DFT results

When an O atom (neighbours Ga at 1.85 Å (which has 4 O), Zn at 1.87 Å (3 O), In at 2.27 Å (6 O), In at 2.39 Å (6 O); 3.02 Å from the defect) at an O vacancy (charge 0; the missing O was bonded to 2 Ga and 1 Zn; nearest metals Ga at 1.6 Å, Ga at 1.6 Å, Zn at 2.0 Å, Zn at 3.8 Å and In at 3.8 Å) in am-InGaZnO4 is calculated with LAK on r2SCAN geometries (remark: such values missed their lab check; a learned potential made the glass), the ¹⁷O quadrupole coupling C_Q (eQV_zz/h) is 2.98 MHz and the electric field gradient asymmetry parameter is 0.34.
When the elementary step CH3C(CH)(CH3)NH2* + O* → CH3C(C)(CH3)NH2* + OH* on Ru(0001) is calculated with rev-vdW-DF2, the TS C···H distance (bond cleavage) is 1.45 Å, the dTS(H-O), forming bond is 1.30 Å, the magnitude of the TS imaginary frequency with the slab atoms held fixed is 1494 1/cm, the net Bader charge of the adsorbate at the transition state is -0.98 e and the change in forward activation energy on including zero-point energy is -0.13 eV.
When the reaction Ru(tmm)(CO)3 → C7H5O3Ru* + H* (by C-H scission; Ru(tmm)(CO)3 = tricarbonyl(trimethylenemethane)ruthenium) at a full inhibitor layer of aniline (bound by aniline → C6H6N* + ½ H2; 2.6 per nm²) on bare Mo(110) surface (simulation cell cross-section 1.54 nm²) is calculated with optB88-vdW//r2SCAN+rVV10 (remark: not checked against measurements; the inhibitors move aside, over an unknown barrier), the energy of the transition state with respect to the separated reactants is 2.18 eV, the ETS − EIS, with the adsorbed state as initial state (IS) is 2.79 eV, the inhibitor-induced shift in transition-state energy (inhibited minus uninhibited surface, each at its best site) is 6.47 eV and the ΔE_rxn (separated reactants → adsorbed products) is 0.88 eV.
We ran LAK on r2SCAN geometries on an O atom (bonded to 3 Ga and 1 Zn at 1.92 to 2.03 Å) in amorphous oxide of Ga and Zn in the atomic ratio 5:1 (quenched structure 1, no defects) (remark: such values missed their lab check; a learned potential made the glass) and found that its ¹⁷O quadrupole coupling C_Q (eQV_zz/h) is 1.52 MHz.